Calculated properties

The adsorbed product of the step SiH(NMe2)3 → SiH(NMe2)2* + NMe2* on bare wurtzite ZnO(10-10) surface (coverage 0.75 per nm²) was studied in r2SCAN on r2SCAN+rVV10 geometries (remark: the product may have lower forms), where its vacuum level (VL) shift due to the adsorbate, referenced to the adsorbate-free surface equals -1.12 eV.
Ce on Ge's site in α-GeSe [Pnma] was studied in HSE06 hybrid DFT (remark: a further charge may be stable; not checked against measurements), where its maximum stable charge state equals 1 e and its lower limit of the stable charge states equals 0.00 e.
WF<sub>6</sub> at the β-Si<sub>3</sub>N<sub>4</sub>(0001) surface, 6.0 Si–H bonds and 6.0 NH per nm² (coverage 0.67 per nm², intact) was studied in RPBE-D3//r2SCAN+rVV10 (remark: not checked against measurements; the gap nearly closes, so it's sensitive to the cell and method), where its adsorption energy E<sub>ads</sub> (negative = exothermic) equals -0.35 eV.
The reaction Mg* + 2 F* + 2 Hacnac(g) → Mg vacancy + Mg(acnac)2(g) + 2 HF(g) (acnac = 4-iminopent-2-en-2-olate) at a top Mg atom (originally bonded to 5 F) on MgF2(110) (1.58 nm² cell) was studied in RPBE//r2SCAN+rVV10 (remark: r2SCAN+rVV10 missed its lab check on which materials etch), where its overall reaction energy per atom removed equals 3.79 eV.
atomic F on the Rh(110) surface (1.6 F atoms/nm², most stable site) was studied in rev-vdW-DF2, where its frequency ν of the softest of the three localized F modes with the host held fixed equals 43 cm-1, its ν<sub>mid</sub>(F) (middle of 3 modes, fixed host) equals 155 cm-1 and its wavenumber ν̃ of the highest of three localised fluorine vibrations in a static lattice equals 354 cm-1.
Within harmonic transition-state theory on RPBE//rev-vdW-DF2, the reaction CH3CH2OH* → CH2CH2OH* + H* on Ru(0001) precovered with 1.3 dmbd per nm² (1.59 nm² cell, dmbd: 2,3-dimethylbutadiene) (remark: any barrier to entering the layer is left out) is found to have a log10 of the reactive sticking coefficient at 300 °C, neglecting site blocking by the layer of -13.1.
Within r2SCAN meta-GGA, Si<sub>3</sub>Ge (P-4m2) doped with sulfur to 7.5×10²⁰ cm⁻³ (2.08% of the silicon sites) (ordered alloy, periodic array of neutral dopants, site beside 2 Si and 2 Ge, at the undoped r2SCAN lattice, site symmetry mm2) (remark: not checked against measurements; another form is close in energy, and other methods may prefer it) is found to have an average first-shell distance around sulfur of 2.498 Å, a shortest distance from S to an atom in its first coordination shell of 2.391 Å, a largest first-shell S–neighbor separation of 2.605 Å, a deviation of the sulfur position from the ideal site of 0.07 Å, an average distance from the original host atom to its nearest neighbors before substitution of 2.379 Å and a mean stress-free linear lattice strain of 0.014 %.
The reaction H2(g) + CH3* → H* + CH4(g) (exchange with a surface group; the molecule's H atom bonds to the surface group's C atom, and the rest of the molecule stays on the surface) at a surface In atom on otherwise clean InN(11-20) surface (a neighbouring N bears H, 1.40 nm² cell) was studied in transition-state theory on r2SCAN+rVV10 (remark: not checked against measurements), where its log10 of the reaction rate per free site in s⁻¹ from the gas at 1 Torr and 400 °C equals -4.5, its log10 of the reaction rate per free site in s⁻¹ from the gas at 1 Torr and 550 °C equals -3.1 and its log10 of the reaction rate per free site in s⁻¹ from the gas at 1 Torr and 700 °C equals -2.1.
A C<sub>F</sub> center in fluorite calcium fluoride was studied in DD-RSH-CAM (remark: the host's gap may be too wide), where its (+3/+2) triple donor level above the valence band equals 6.52 eV, its (+3/+2) triple donor level below the conduction band equals 6.83 eV, its (+2/+1) double donor level above the valence band equals 6.91 eV, its (+2/+1) double donor level below the conduction band equals 6.44 eV, its (−1/−2) double acceptor level above the valence band equals 11.40 eV and its (−1/−2) double acceptor level below the conduction band equals 1.94 eV.
Within HSE06 hybrid DFT, a Co<sub>i</sub> center in B1 magnesia (in the lowest form on its migration path) (remark: a rival form or path lies close; the supercell may bias an open shell's anisotropy; not checked against measurements) is found to have an isotropic elastic dipole in charge state +1 with the Fermi level at the VBM (positive for lattice expansion) of 23.3 eV.
Within r2SCAN on r2SCAN+rVV10 geometries, a surface N atom (bonded to 2 Al, and to C of the adsorbate; 0.1 Å above the adsorbate-free surface's top heavy atom) beside intact adsorbed W(CO)6 on clean (10-10)-oriented AlN surface (coverage 1.08 per nm²) (remark: at best metastable, as a reacted form is lower; a bond of the surface opens) is found to have a Bader charge on N in the ground state of -1.92 e and a Bader charge on N in the core-hole state, including the charge of the hole of -1.53 e.
Within PW6B95-D3(BJ)//ωB97X-D3(BJ), the pre-reaction complex of the gas-phase silylation GaF<sub>3</sub> + Si<sub>2</sub>Cl<sub>6</sub> → Ga(SiCl<sub>3</sub>)F<sub>2</sub> + SiCl<sub>3</sub>F (singlet) (remark: not checked against measurements) is found to have a H − H(separated reactants) at 298 K of -51.3 kJ mol⁻¹.
Within CCSD(T)//ωB97X-D3(BJ), the gas-phase proton-transfer reaction AlCl3 + PH3 → Al(PH2)Cl2 + HCl (remark: the same calculation in ωB97M-V missed its lab check on activation energies; the saddle lies below the separated products) is found to have a Δ‡H at 298 K (singlet PES, referenced to separated reactants) of 95.5 kJ mol⁻¹.
Within ωB97X-D3(BJ), the gas-phase ligand exchange Ni(dmap)2 + Si2H6 → NiH(dmap) + CH3N(CH3)CH2CH(CH3)OSiH2SiH3 (dmap: 1-dimethylamino-2-propoxide) is found to have a r(Ni–O) of the reacting bond in the first reactant of 1.84 Å, a Mayer bond index for the Ni-O bond that reacts in the first reactant of 1.19, a q(Ni) (Hirshfeld, reactant 1) of 0.17 e, a d(Si–H) of the reacting bond in the second reactant of 1.49 Å, a Si-H Mayer BO (reacting bond, reactant 2) of 0.95 and a net atomic charge of the reacting Si in reactant 2 by Hirshfeld partitioning of 0.2 e.
Within r2SCAN+rVV10, sphalerite-type AlN with Ca and Ge occupying 25% and 25% of the cation sublattice, respectively (stress-free, one quasi-random Al24Ca12Ge12N48 cell) is found to have an effective coordination of N atoms of 3.3 and a mean bond length at N sites of 1.917 Å.
Within PBEsol on r2SCAN geometries, dissolved Ca in Nb4N3 [I4/mmm] (rich limits set by the pure elements or spontaneous vacancies, ignoring other compounds) (remark: the same calculation in r2SCAN missed its lab check) is found to have an equilibrium activation energy for diffusion by the Nb vacancy mechanism, relative to its most stable site (Nb-rich limit) of 5.61 eV and an equilibrium activation energy Q for diffusion via Nb vacancies in the N-rich limit, measured from its lowest-energy site of 3.58 eV.
Within r2SCAN meta-GGA, a Ga atom (bonded to 4 O; 3.90 Å from the defect) at an O vacancy (charge 0; the missing O was bonded to 2 In and 2 Ga; nearest metals Ga at 1.0 Å, Ga at 2.2 Å, In at 2.2 Å, In at 2.8 Å and Ga at 3.2 Å) in amorphous In-Ga oxide (In:Ga = 1:5) (remark: not checked against measurements; a learned potential made the glass; with the core hole its sign may differ) is found to have a Ga 1s binding energy shift without final-state effects, relative to the Ga average in the defect-free film of -0.23 eV and a Ga 1s binding energy shift in the initial-state approximation, relative to the same atom without the defect of -0.12 eV.
Within r2SCAN+rVV10//rev-vdW-DF2, Al–F bond cleavage in Al(N(CH<sub>3</sub>)<sub>2</sub>)F<sub>2</sub>* yielding Al(N(CH<sub>3</sub>)<sub>2</sub>)F* and F* on the Al/Ru termination of RuAl(110) (remark: this method puts whole depositions too far uphill; the slab's lower magnetic state isn't used) is found to have a reaction energy at infinite separation of the adsorbed species of 0.71 eV.
Ni interstitial at the perfect screw (0°) dislocation in gallium(III) phosphide [F-43m, No. 216] (Burgers vector 1/2⟨110⟩, line along ⟨110⟩, core structure: glide set, reconstructed with a double period, one defect per 15.4 Å of line) was studied in HSE06 on r2SCAN geometries (remark: not checked against measurements), where its equilibrium charge state q at the dislocation core for E<sub>F</sub> = E<sub>VBM</sub> + E<sub>g</sub>/2 equals 0.00 e, its thermodynamically stable defect charge state in bulk, midgap Fermi level equals 0.00 e, its ε(0/-2) − E<sub>VBM</sub>,bulk at the core equals 1.60 eV and its charge transition level ε(+1/0) in the bulk, relative to the VBM equals 0.70 eV.
Within r2SCAN+rVV10, a free-standing (-111) film of 6 cation layers cut from monoclinic (P21/c) Hf0.5Zr0.5O2 (Hf and Zr in alternate planes, with 2 H2O taken up on each face, doped with 2 La for Hf and 1 O vacancy per 44 Å² cell, dopants in the middle layers) (remark: not checked against measurements; sensitive to the arrangement of H; the k-mesh can miss a band edge) is found to have an I<sub>P</sub> at the higher-vacuum-level face (pre-doping) of 6.38 eV, an IP (face with the lower vacuum level prior to doping) of 6.66 eV, an electron affinity on the side that had the higher vacuum level in the undoped film of 2.69 eV, an electron affinity at the face with the lower vacuum level before doping of 2.96 eV and a computed VBM–CBM gap (counting any surface states) of 3.69 eV.
Within r2SCAN+rVV10, the reaction C=C + HBr → C(Br)-CH of one molecule with one C=C bond in hydrogenated amorphous carbon (a-C:H) with 36% H (modelled as C96H54) (at one 1.34 Å bond picked for a low transition state, with the attacked C bonded to 3 C, and the double bond's other C to 1 H and 2 C at angles of 119° and 126° to the bond) (remark: the glass is a bond-switching model) is found to have a zero-point correction ΔE<sub>ZPE</sub> for the intact molecule adjacent to the bond before reaction (vs. isolated molecule and pristine glass) of 0.06 eV, a ΔE<sub>ZPE</sub> at the TS (vs. free gas + empty glass) of 0.08 eV and a ΔZPE of reaction (vs. free molecule + bare glass) of 0.17 eV.
Within r2SCAN meta-GGA, an O atom (bonded to 3 Ga at 1.89 Å) in amorphous oxide with a metal composition of In:Ga:Zn = 1:4:1 (defect-free, quenched sample 6) (remark: such values missed their lab check; a learned potential made the glass) is found to have a ¹⁷O NMR quadrupolar coupling parameter C_Q of 6.21 MHz and an electric-field-gradient (EFG) asymmetry η of 0.24.
The reaction Hf* + 4 F* + CO(g) → HfF4(CO)(g) at the added Hf atom (originally bonded to 6 F) on HfF<sub>4</sub>(100) plus one HfF<sub>4</sub> unit (1.52 nm² cell) was studied in HSE06-D3(BJ)//r2SCAN+rVV10 (remark: not checked against measurements), where its overall reaction energy per atom removed equals 1.38 eV.
Within harmonic transition-state theory on RPBE//rev-vdW-DF2, the reaction Cu(dmap)2* → Cu(CH3N(CH3)CH2C(CH3)O)(dmap)* + H* on Al/Cu-terminated θ-CuAl2(101) (dmap: 1-dimethylamino-2-propoxide) (remark: a bond is so stretched that an adsorbate may be little more than its pieces; the barrier may be far too high, as the path may not begin at the reactant's lowest pose; it probably has a faster way to split) is found to have a base-10 logarithm of the forward reaction rate constant in s⁻¹ at 200 °C of -1.3, a base-10 logarithm of the forward reaction rate constant in s⁻¹ at 300 °C of 1.3, a base-10 logarithm of the forward reaction rate constant in s⁻¹ at 400 °C of 3.2 and a log10 of the reverse rate constant in s⁻¹ at 300 °C, per site at unit coverages of 11.8.
Within r2SCAN ΔSCF, a Ga atom (with a share of the trapped electrons; neighbours O at 1.85, 1.89 and 1.97 Å; nearest metal Ga at 2.44 Å; 5.19 Å from the defect) at interstitial H (charge -1; as a hydroxyl; nearest metals Ga at 2.4 Å, Ga at 2.5 Å, Ga at 2.6 Å, Ga at 2.6 Å and Ga at 2.9 Å) in a-Ga<sub>2</sub>O<sub>3</sub> (remark: not checked against measurements; a learned potential made the glass; metals trap two of the electrons; includes a lasting rearrangement of the glass; without the cell's charged background, about 0.2 eV higher per unit of positive charge) is found to have a ΔE<sub>B</sub>(Ga 2p) with respect to the pristine-film Ga average of 0.24 eV.
Within HSE06 hybrid DFT, zinc substituting for aluminum near the interface of amorphous Al<sub>2</sub>O<sub>3</sub> on amorphous InGa<sub>3</sub>Zn<sub>2</sub>O<sub>8</sub> (1.5 Å into the amorphous Al2O3 from interface 1, at a site bonded to 4 O) (remark: one site in one model; the glass itself may hold the carrier; this method missed its lab check; includes rebonding) is found to have a vertical charge transition level above the VBM of amorphous InGa<sub>3</sub>Zn<sub>2</sub>O<sub>8</sub> (charge 0 → -1) of 2.62 eV, a lattice relaxation energy following the vertical 0 → -1 transition of 1.88 eV and a ΔQ (0/-1) of 5.0 amu^½ Å.
DEZ/GaSb(110) (clean surface) (coverage 0.63 per nm², reacted: split into ZnC2H5 (on Sb) and C2H5 (on Ga), 1 Zn-C bond opened) was studied in RPBE-D3//r2SCAN+rVV10 (remark: the same calculation in r2SCAN+rVV10 missed its lab check; other products may be lower), where its reactive adsorption energy relative to the gas-phase molecule (negative = exothermic) equals -1.14 eV.
Within rev-vdW-DF2, Ti(N(CH3)2)2Cl2 adsorbed on Si-terminated C54-TiSi2(111) precovered with 3.7 N(CH3)2 per nm² (1.36 nm² cell) is found to have a longest intra-adsorbate Ti-N bond length of 1.88 Å, a longest intra-adsorbate C-N bond length of 1.46 Å and a longest intra-adsorbate Ti-Cl bond length of 2.27 Å.
A C atom (bonded to H and 2 C; C-C 1.39 Å) of intact adsorbed pyridine on bare amorphous Al2O3 (coverage 0.90 per nm²) was studied in HSE06 ΔSCF on r2SCAN+rVV10 geometries (remark: one small patch, and a learned potential made the glass; a bond of the surface opens; less sure, as electrons probably drifted into a level that the hole pulls down), where its E<sub>B</sub>(C 1s) (adsorbate-free surface E<sub>vac</sub> = 0, calibrated to one experimental line) equals 292.50 eV.
Within optB88-vdW//rev-vdW-DF2, CH3 adsorbed on Si-terminated tetragonal MoSi2(112) precovered with 12.1 O per nm² (1.24 nm² cell) (remark: the same calculation in rev-vdW-DF2 missed its lab check on clean surfaces; the surface itself rearranges; the layer rearranges into a higher form than its reference, and a lower one may exist; the layer has a lower arrangement that the search missed; may include a further rebuilding of the surface) is found to have an E<sub>ads</sub> (negative if bound) of -3.29 eV and a ΔΔE_ads vs. clean surface (positive = weaker binding) of -0.47 eV.
Within B2GP-PLYP-D3(BJ)//ωB97X-D3(BJ), the gas-phase dissociative ionization e⁻ + CoF(iPr-amd) → Co(iPr-amd) + F⁺ + 2 e⁻ (iPr-amd: N,N'-diisopropylacetamidinato) (remark: not checked against measurements; spin-contaminated; an electronic state is unsure) is found to have a reaction threshold energy from thermochemistry at 0 K of 23.39 eV.
Within ωB97M-V/SMD//B3LYP-D4, the aqueous cleavage of the Si-O bond of Si(OH)3-OH by water (helped by NH4⁺) (3 further explicit waters, etchant at 1 mol/L, associative path) (remark: this method missed its lab check) is found to have a Δ‡G at 25 °C (greatest increase from the reactants or any preceding local minimum) of 91.1 kJ mol⁻¹, a log10 of the pseudo-first-order Eyring rate constant per bond in s⁻¹ at 25 °C and 1 mol/L etchant of -3.2 and a log_10 of the second-order transition-state theory rate constant per bond in M⁻¹ s⁻¹ (25 °C, dilute limit) of -3.2.